Relaxed structures from a DFT study of CH3CH(CH3)OH adsorbed on Mo(110) precovered with 2.3 (Cp) per nm²

They can include metastable forms and reference structures, such as a clean host or a free molecule. Learned potentials proposed many of the starting structures, and made any amorphous part.

A slab (C23H28Mo100O), relaxed in rev-vdW-DF2 with the first 50 atoms held:
152
Lattice="13.6343 0 0 -4.5448 12.8545 0 0 0 25" pbc="T T F"
Mo 0 0 6
Mo 2.727 0 6
Mo 5.454 0 6
Mo 8.181 0 6
Mo 10.907 0 6
Mo -0.909 2.571 6
Mo 1.818 2.571 6
Mo 4.545 2.571 6
Mo 7.272 2.571 6
Mo 9.998 2.571 6
Mo -1.818 5.142 6
Mo 0.909 5.142 6
Mo 3.636 5.142 6
Mo 6.363 5.142 6
Mo 9.089 5.142 6
Mo -2.727 7.713 6
Mo 0 7.713 6
Mo 2.727 7.713 6
Mo 5.454 7.713 6
Mo 8.181 7.713 6
Mo -3.636 10.284 6
Mo -0.909 10.284 6
Mo 1.818 10.284 6
Mo 4.545 10.284 6
Mo 7.272 10.284 6
Mo 0.909 1.286 8.226
Mo 3.636 1.286 8.226
Mo 6.363 1.286 8.226
Mo 9.089 1.286 8.226
Mo 11.816 1.286 8.226
Mo 0 3.856 8.226
Mo 2.727 3.856 8.226
Mo 5.454 3.856 8.226
Mo 8.181 3.856 8.226
Mo 10.907 3.856 8.226
Mo -0.909 6.427 8.226
Mo 1.818 6.427 8.226
Mo 4.545 6.427 8.226
Mo 7.272 6.427 8.226
Mo 9.999 6.427 8.226
Mo -1.818 8.998 8.226
Mo 0.909 8.998 8.226
Mo 3.636 8.998 8.226
Mo 6.363 8.998 8.226
Mo 9.089 8.998 8.226
Mo -2.727 11.569 8.226
Mo 0 11.569 8.226
Mo 2.727 11.569 8.226
Mo 5.454 11.569 8.226
Mo 8.181 11.569 8.226
Mo 5.452 0.013 10.449
Mo 8.188 0.013 10.406
Mo 10.01 2.588 10.436
Mo 3.65 5.14 10.421
Mo 6.363 5.133 10.446
Mo 9.09 5.143 10.448
Mo -1.826 5.168 10.431
Mo -0.002 7.705 10.416
Mo 8.164 7.7 10.45
Mo -3.633 10.293 10.436
Mo 1.839 10.291 10.439
Mo 10.893 0.008 10.468
Mo 13.611 0.014 10.463
Mo -0.902 2.578 10.465
Mo 1.822 2.551 10.46
Mo 4.515 2.575 10.452
Mo 7.264 2.566 10.475
Mo 0.921 5.123 10.468
Mo 2.731 7.713 10.483
Mo 5.447 7.714 10.466
Mo 10.896 7.727 10.468
Mo -0.882 10.268 10.472
Mo 4.573 10.276 10.462
Mo 7.294 10.273 10.452
Mo -1.813 12.843 10.476
Mo 6.283 1.276 12.546
Mo -1.794 8.989 12.541
Mo -2.74 11.53 12.521
Mo 5.505 11.529 12.541
Mo 3.649 1.193 12.629
Mo 0.887 1.333 12.643
Mo -0.003 3.843 12.572
Mo 10.886 3.836 12.621
Mo -0.916 6.407 12.553
Mo 1.749 6.424 12.558
Mo 7.318 6.458 12.601
Mo 2.717 11.54 12.565
Mo 8.168 11.6 12.568
Mo 9.062 1.236 12.672
Mo 11.816 1.321 12.708
Mo 5.449 3.837 12.665
Mo 8.217 3.813 12.654
Mo 2.735 3.875 12.69
Mo 4.527 6.396 12.681
Mo 9.974 6.455 12.665
Mo 0.896 8.958 12.719
Mo 3.65 9.041 12.694
Mo 6.389 8.971 12.706
Mo 9.123 9.046 12.69
Mo 0.052 11.558 12.707
C 2.859 5.606 14.533
O 2.192 1.305 14.55
C 11.013 2.638 14.642
C 9.797 3.533 14.641
C 8.411 6.745 14.636
C 7.201 7.646 14.638
C 2.89 10.501 14.623
C 1.659 11.37 14.632
C 10.5 1.247 14.73
C 8.618 2.632 14.718
C 9.59 7.646 14.725
C 7.712 9.032 14.748
C 2.411 9.101 14.745
H 2.151 2.278 14.779
C 4.29 3.784 14.782
C 2.857 4.145 14.843
C 5.1 5.002 14.78
H 1.964 6.187 14.845
C 4.209 6.163 14.802
C 0.501 10.454 14.763
C 9.063 1.267 14.902
C 9.143 9.006 14.929
C 0.977 9.098 14.947
H 11.092 0.426 15.147
H 7.655 2.953 15.13
H 10.558 7.318 15.118
H 4.659 2.852 15.213
H 6.094 5.035 15.229
H 3.027 8.319 15.19
H 7.111 9.852 15.154
H -0.454 10.763 15.199
H 3.752 10.821 15.219
H 1.685 12.295 15.218
H 11.863 2.937 15.264
H 9.83 4.42 15.281
H 8.376 5.863 15.286
H 6.355 7.353 15.262
H -2.494 12.274 15.276
H 8.489 0.487 15.401
H 9.728 9.791 15.405
H 4.38 6.99 15.497
H 0.425 8.316 15.465
C 2.067 0.427 15.735
H -0.08 0.6 15.712
H 2.225 3.807 15.682
H 4.207 0.423 16.015
C 0.751 0.713 16.427
C 3.295 0.595 16.606
H 0.732 1.737 16.836
H 3.337 1.607 17.041
H 0.602 0.01 17.26
H -1.273 12.725 17.434

A slab (C23H28Mo100O), relaxed in rev-vdW-DF2 with the first 50 atoms held:
152
Lattice="13.6343 0 0 -4.5448 12.8545 0 0 0 25" pbc="T T F"
Mo 0 0 6
Mo 2.727 0 6
Mo 5.454 0 6
Mo 8.181 0 6
Mo 10.907 0 6
Mo -0.909 2.571 6
Mo 1.818 2.571 6
Mo 4.545 2.571 6
Mo 7.272 2.571 6
Mo 9.998 2.571 6
Mo -1.818 5.142 6
Mo 0.909 5.142 6
Mo 3.636 5.142 6
Mo 6.363 5.142 6
Mo 9.089 5.142 6
Mo -2.727 7.713 6
Mo 0 7.713 6
Mo 2.727 7.713 6
Mo 5.454 7.713 6
Mo 8.181 7.713 6
Mo -3.636 10.284 6
Mo -0.909 10.284 6
Mo 1.818 10.284 6
Mo 4.545 10.284 6
Mo 7.272 10.284 6
Mo 0.909 1.286 8.226
Mo 3.636 1.286 8.226
Mo 6.363 1.286 8.226
Mo 9.089 1.286 8.226
Mo 11.816 1.286 8.226
Mo 0 3.856 8.226
Mo 2.727 3.856 8.226
Mo 5.454 3.856 8.226
Mo 8.181 3.856 8.226
Mo 10.907 3.856 8.226
Mo -0.909 6.427 8.226
Mo 1.818 6.427 8.226
Mo 4.545 6.427 8.226
Mo 7.272 6.427 8.226
Mo 9.999 6.427 8.226
Mo -1.818 8.998 8.226
Mo 0.909 8.998 8.226
Mo 3.636 8.998 8.226
Mo 6.363 8.998 8.226
Mo 9.089 8.998 8.226
Mo -2.727 11.569 8.226
Mo 0 11.569 8.226
Mo 2.727 11.569 8.226
Mo 5.454 11.569 8.226
Mo 8.181 11.569 8.226
Mo 10.915 0.005 10.441
Mo 4.534 2.597 10.443
Mo 7.269 2.56 10.443
Mo 0.899 5.119 10.436
Mo 9.102 5.166 10.443
Mo -2.69 7.717 10.448
Mo 2.717 7.699 10.401
Mo -0.924 10.291 10.442
Mo 4.538 10.264 10.43
Mo 9.983 10.261 10.424
Mo 2.747 0.003 10.453
Mo 5.462 0.019 10.457
Mo 13.625 0.011 10.475
Mo 1.809 2.56 10.47
Mo 9.996 2.569 10.486
Mo 12.709 2.564 10.456
Mo -1.812 5.143 10.457
Mo 6.386 5.124 10.454
Mo 3.628 5.154 10.459
Mo 0.016 7.711 10.471
Mo 5.476 7.689 10.457
Mo 8.178 7.724 10.467
Mo 1.788 10.296 10.459
Mo 7.247 10.302 10.483
Mo 3.665 12.837 10.482
Mo 6.374 1.282 12.549
Mo 9.078 1.268 12.538
Mo 5.418 3.841 12.545
Mo 4.613 6.405 12.537
Mo 0.898 9.035 12.538
Mo 3.655 8.996 12.537
Mo 9.064 9.025 12.55
Mo 0.947 1.292 12.629
Mo 0.038 3.901 12.624
Mo 10.005 6.417 12.615
Mo -1.789 9.027 12.593
Mo -2.753 11.535 12.587
Mo 8.186 11.564 12.563
Mo 3.579 1.263 12.658
Mo 11.84 1.288 12.67
Mo 8.148 3.827 12.698
Mo 2.704 3.871 12.693
Mo 10.87 3.895 12.656
Mo -0.857 6.411 12.671
Mo 7.32 6.434 12.715
Mo 1.862 6.469 12.655
Mo 6.325 8.998 12.733
Mo 2.747 11.515 12.695
Mo 0.04 11.598 12.763
Mo 5.475 11.586 12.779
C 1.189 4.192 14.641
C -0.042 5.07 14.629
C 10.1 5.278 14.64
C 8.871 6.151 14.645
C 4.596 9.137 14.629
C 3.36 9.991 14.608
C 4.058 0.207 14.689
C 2.585 0.517 14.674
C 9.618 3.876 14.73
C 2.349 5.119 14.719
C 7.712 5.229 14.747
C 0.445 6.471 14.712
C -1.628 11.006 14.666
C 3.816 11.399 14.731
C -2.653 12.055 14.73
H 11.126 0.305 14.842
C 5.752 10.064 14.753
C 8.188 3.876 14.931
C 1.879 6.476 14.892
C -0.295 11.605 14.879
O 11.572 1.185 14.977
H -1.838 9.991 15.041
C 5.262 11.431 14.97
H 10.232 3.055 15.115
H 3.317 4.812 15.127
H -0.166 7.285 15.117
H 4.758 0.892 15.18
H 6.747 5.54 15.16
H 4.583 8.211 15.215
H 2.479 9.656 15.167
H 6.682 9.749 15.242
H 3.187 12.169 15.196
H 2.237 1.32 15.336
H 1.177 3.314 15.295
H -0.876 4.777 15.271
H 10.936 5.592 15.272
H 8.89 7.058 15.257
H -3.551 11.909 15.325
H 7.628 3.08 15.419
H 2.442 7.271 15.378
H -0.059 1.212 15.454
H 0.411 11.199 15.608
H 5.649 12.04 15.79
C 12.62 1.104 15.999
H 8.082 11.778 15.999
H 12.424 3.223 16.414
C 8.036 12.618 16.712
C 12.428 2.267 16.954
H 7.12 12.519 17.315
H 8.897 12.536 17.391
H 11.474 2.167 17.494
H -0.388 2.294 17.689

A slab (C23H28Mo100O), relaxed in rev-vdW-DF2 with the first 50 atoms held:
152
Lattice="13.6343 0 0 -4.5448 12.8545 0 0 0 25" pbc="T T F"
Mo 0 0 6
Mo 2.727 0 6
Mo 5.454 0 6
Mo 8.181 0 6
Mo 10.907 0 6
Mo -0.909 2.571 6
Mo 1.818 2.571 6
Mo 4.545 2.571 6
Mo 7.272 2.571 6
Mo 9.998 2.571 6
Mo -1.818 5.142 6
Mo 0.909 5.142 6
Mo 3.636 5.142 6
Mo 6.363 5.142 6
Mo 9.089 5.142 6
Mo -2.727 7.713 6
Mo 0 7.713 6
Mo 2.727 7.713 6
Mo 5.454 7.713 6
Mo 8.181 7.713 6
Mo -3.636 10.284 6
Mo -0.909 10.284 6
Mo 1.818 10.284 6
Mo 4.545 10.284 6
Mo 7.272 10.284 6
Mo 0.909 1.286 8.226
Mo 3.636 1.286 8.226
Mo 6.363 1.286 8.226
Mo 9.089 1.286 8.226
Mo 11.816 1.286 8.226
Mo 0 3.856 8.226
Mo 2.727 3.856 8.226
Mo 5.454 3.856 8.226
Mo 8.181 3.856 8.226
Mo 10.907 3.856 8.226
Mo -0.909 6.427 8.226
Mo 1.818 6.427 8.226
Mo 4.545 6.427 8.226
Mo 7.272 6.427 8.226
Mo 9.999 6.427 8.226
Mo -1.818 8.998 8.226
Mo 0.909 8.998 8.226
Mo 3.636 8.998 8.226
Mo 6.363 8.998 8.226
Mo 9.089 8.998 8.226
Mo -2.727 11.569 8.226
Mo 0 11.569 8.226
Mo 2.727 11.569 8.226
Mo 5.454 11.569 8.226
Mo 8.181 11.569 8.226
Mo 8.194 0.005 10.412
Mo 10.009 2.584 10.436
Mo 3.652 5.133 10.417
Mo 9.099 5.148 10.445
Mo -1.808 5.16 10.416
Mo -0.01 7.705 10.425
Mo 5.436 7.705 10.442
Mo -3.639 10.305 10.434
Mo 1.83 10.292 10.435
Mo 7.299 10.283 10.441
Mo 5.456 0.015 10.451
Mo 10.905 0.009 10.476
Mo 13.615 0.02 10.452
Mo 1.829 2.546 10.46
Mo -0.892 2.574 10.459
Mo 4.524 2.58 10.455
Mo 7.273 2.566 10.481
Mo 0.925 5.121 10.471
Mo 6.382 5.147 10.477
Mo 2.728 7.711 10.479
Mo 8.159 7.718 10.48
Mo 10.88 7.726 10.48
Mo -0.891 10.265 10.462
Mo 4.567 10.285 10.452
Mo -1.808 12.847 10.478
Mo 6.294 1.277 12.549
Mo -2.714 11.499 12.522
Mo 3.651 1.197 12.626
Mo 0.884 1.312 12.634
Mo 0.009 3.839 12.571
Mo 10.9 3.832 12.605
Mo -0.916 6.393 12.562
Mo 1.757 6.419 12.559
Mo 7.344 6.419 12.599
Mo 10.006 6.409 12.573
Mo -1.842 8.983 12.571
Mo 6.308 8.959 12.649
Mo 2.714 11.534 12.567
Mo 5.49 11.54 12.557
Mo 8.153 11.497 12.642
Mo 9.082 1.231 12.689
Mo 11.836 1.312 12.696
Mo 5.472 3.844 12.668
Mo 8.241 3.83 12.702
Mo 2.743 3.874 12.693
Mo 4.527 6.398 12.685
Mo 0.873 8.957 12.721
Mo 3.593 9.022 12.671
Mo 0.051 11.551 12.702
Mo 9.129 9.02 12.787
O 2.202 1.311 14.548
C 2.92 5.631 14.536
C 11.037 2.725 14.637
C 9.788 3.574 14.64
C 2.898 10.466 14.629
C 6.836 10.511 14.57
C 1.676 11.347 14.633
C 10.581 1.317 14.736
C 8.644 2.631 14.738
C 8.352 10.385 14.666
H 2.164 2.288 14.762
C 4.35 3.804 14.785
C 2.916 4.165 14.843
C 5.156 5.023 14.789
C 4.273 6.186 14.811
C 7.385 8.227 14.75
C 2.404 9.072 14.75
C 6.28 9.163 14.81
C 0.508 10.439 14.759
C 9.142 1.28 14.914
H 2.026 6.21 14.852
C 8.66 8.949 14.89
C 0.971 9.082 14.951
H 7.289 7.191 15.105
H 6.326 11.345 15.075
H 11.211 0.54 15.182
H 4.718 2.874 15.222
H 7.682 2.92 15.173
H 11.885 3.056 15.246
H 6.158 5.053 15.222
H 3.009 8.28 15.194
H -0.45 10.755 15.182
H 3.76 10.782 15.227
H 8.933 11.116 15.238
H 1.709 12.268 15.225
H 9.789 4.482 15.25
H -2.486 12.292 15.306
H 8.603 0.489 15.435
H 5.365 8.99 15.377
H 4.46 7.016 15.498
H 0.408 8.303 15.462
H 9.434 8.618 15.585
C 2.089 0.453 15.748
H 2.294 3.834 15.692
H -0.055 0.681 15.75
H 4.233 0.432 15.995
C 0.787 0.77 16.455
C 3.331 0.619 16.598
H 0.799 1.795 16.861
H 3.389 1.635 17.02
H 0.629 0.073 17.292
H -1.23 12.758 17.434

A slab (C23H28Mo100O), relaxed in rev-vdW-DF2 with the first 50 atoms held:
152
Lattice="13.6343 0 0 -4.5448 12.8545 0 0 0 25" pbc="T T F"
Mo 0 0 6
Mo 2.727 0 6
Mo 5.454 0 6
Mo 8.181 0 6
Mo 10.907 0 6
Mo -0.909 2.571 6
Mo 1.818 2.571 6
Mo 4.545 2.571 6
Mo 7.272 2.571 6
Mo 9.998 2.571 6
Mo -1.818 5.142 6
Mo 0.909 5.142 6
Mo 3.636 5.142 6
Mo 6.363 5.142 6
Mo 9.089 5.142 6
Mo -2.727 7.713 6
Mo 0 7.713 6
Mo 2.727 7.713 6
Mo 5.454 7.713 6
Mo 8.181 7.713 6
Mo -3.636 10.284 6
Mo -0.909 10.284 6
Mo 1.818 10.284 6
Mo 4.545 10.284 6
Mo 7.272 10.284 6
Mo 0.909 1.286 8.226
Mo 3.636 1.286 8.226
Mo 6.363 1.286 8.226
Mo 9.089 1.286 8.226
Mo 11.816 1.286 8.226
Mo 0 3.856 8.226
Mo 2.727 3.856 8.226
Mo 5.454 3.856 8.226
Mo 8.181 3.856 8.226
Mo 10.907 3.856 8.226
Mo -0.909 6.427 8.226
Mo 1.818 6.427 8.226
Mo 4.545 6.427 8.226
Mo 7.272 6.427 8.226
Mo 9.999 6.427 8.226
Mo -1.818 8.998 8.226
Mo 0.909 8.998 8.226
Mo 3.636 8.998 8.226
Mo 6.363 8.998 8.226
Mo 9.089 8.998 8.226
Mo -2.727 11.569 8.226
Mo 0 11.569 8.226
Mo 2.727 11.569 8.226
Mo 5.454 11.569 8.226
Mo 8.181 11.569 8.226
Mo 5.471 0.014 10.45
Mo 10.917 0.007 10.435
Mo 7.26 2.569 10.437
Mo 12.696 2.565 10.45
Mo -1.816 5.136 10.45
Mo 0.901 5.125 10.435
Mo 9.094 5.167 10.445
Mo -2.701 7.703 10.417
Mo 2.716 7.708 10.409
Mo -0.934 10.291 10.44
Mo 4.536 10.265 10.44
Mo 9.996 10.263 10.444
Mo 1.808 2.565 10.456
Mo 4.517 2.585 10.474
Mo 9.989 2.572 10.485
Mo 6.377 5.127 10.455
Mo 3.623 5.157 10.468
Mo 0.012 7.711 10.461
Mo 5.467 7.694 10.464
Mo 8.176 7.727 10.464
Mo 1.798 10.29 10.456
Mo 7.254 10.299 10.466
Mo -4.533 12.848 10.486
Mo -1.799 12.843 10.471
Mo 3.66 12.843 10.473
Mo 6.375 1.293 12.548
Mo 9.084 1.283 12.538
Mo 4.598 6.401 12.538
Mo 0.877 9.044 12.546
Mo 9.049 9.035 12.548
Mo 0.925 1.305 12.554
Mo 3.59 1.297 12.621
Mo 5.416 3.847 12.56
Mo 0.031 3.897 12.626
Mo -0.88 6.428 12.641
Mo 9.999 6.424 12.599
Mo -1.797 9.041 12.605
Mo 3.646 9.027 12.569
Mo 8.206 11.566 12.564
Mo 11.814 1.304 12.659
Mo 8.144 3.838 12.706
Mo 2.684 3.867 12.725
Mo 10.863 3.907 12.66
Mo 7.319 6.436 12.715
Mo 1.835 6.483 12.668
Mo 6.322 8.986 12.707
Mo 2.771 11.55 12.68
Mo 0.048 11.621 12.677
Mo 5.484 11.584 12.709
Mo -2.772 11.538 12.792
C -0.438 10.034 14.534
C 10.113 5.297 14.639
C 8.889 6.177 14.641
C 4.664 9.217 14.64
C -1.96 10.094 14.637
C 3.445 10.099 14.639
H 12.809 2.229 14.687
C 1.242 4.187 14.652
C -0.047 4.965 14.662
C 2.34 5.187 14.727
C 0.34 6.396 14.718
C 9.625 3.899 14.75
C 7.725 5.261 14.75
C 5.833 10.125 14.755
C 0.06 11.394 14.836
C 3.936 11.491 14.756
C -1.083 12.281 14.816
C 8.196 3.907 14.945
C 1.773 6.509 14.898
C -2.322 11.504 14.91
C 5.37 11.48 14.938
H 0.105 9.202 15.009
O 12.059 1.685 15.054
H 10.243 3.088 15.146
H 3.318 4.944 15.15
H -0.332 7.157 15.131
H 3.526 0.46 15.181
H 6.762 5.577 15.165
H 4.641 8.295 15.232
H -2.515 9.32 15.185
H 2.576 9.784 15.226
H 6.794 9.803 15.171
H 3.334 12.304 15.175
H 1.316 3.301 15.283
H -0.852 4.616 15.319
H 10.96 5.61 15.257
H 8.911 7.085 15.253
H 7.627 3.114 15.427
H 2.277 7.336 15.396
H 0.968 11.595 15.404
H 5.93 12.268 15.427
H -3.122 11.767 15.601
H 0.998 1.139 15.688
H 7.995 12.641 15.727
C 12.532 0.817 16.133
C 0.306 1.206 16.545
H 10.512 0.774 16.949
H 0.321 2.233 16.943
H 0.673 0.53 17.332
C 11.545 0.946 17.282
H 11.6 1.956 17.714
H 11.777 0.214 18.069
